Computed values

- ScW4Zr (space group F-43m, #216): r2SCAN lowest optical phonon at the zone centre (negative if imaginary) 135.5 cm⁻¹
- GdGe2MgPt (space group I-4m2, #119): PET-OMat-S (machine-learned potential) lowest optical phonon at the zone centre (negative if imaginary) 61.49 cm⁻¹
- SrCa2SSe2 (space group Immm), -3.6% biaxial strain in the (001) plane, other dimensions held: PBEsol lowest optical phonon at the zone centre (negative if imaginary) 110.6 cm⁻¹, mean electronic relative permittivity 5.757, long-wavelength refractive index (mean over directions) 2.399
- Al3CaRu2 (space group P4/mmm, #123): rev-vdW-DF2 lowest optical phonon at the zone centre (negative if imaginary) 96.63 cm⁻¹
- CaCl4K2 (space group C2/m, #12), +2% biaxial strain in the (010) plane, other dimensions held: PBEsol lowest optical phonon at the zone centre (negative if imaginary) 69.44 cm⁻¹, mean electronic relative permittivity 2.574, long-wavelength refractive index (mean over directions) 1.605
- LaAuO (space group P4/nmm): r2SCAN lowest optical phonon at the zone centre (negative if imaginary) 39.95 cm⁻¹, mean lattice thermal conductivity at 300 K 2.183 W/(m K), lattice thermal conductivity across the c axis at 300 K 2.963 W/(m K), lattice thermal conductivity along the c axis at 300 K 0.623 W/(m K), mean lattice thermal conductivity at 300 K with a single isotope of each element 2.189 W/(m K)
- ordered Hf0.75Zr0.25S2 (space group P-3m1, #164): LDA lowest optical phonon at the zone centre (negative if imaginary) 59.93 cm⁻¹
- ordered AlAs0.8Sb0.2 (space group I-4m2, #119): PBEsol lowest optical phonon at the zone centre (negative if imaginary) 57.44 cm⁻¹